Formula	Space group	Theory	Remark	Cell volume per atom [Å3/atom]
LiZrIrSn	F-43m, No. 216	DFT (r2SCAN)	-	16.8
Mg2GdNi9	R-3m, No. 166	MS-B86bl	doubtful	13.1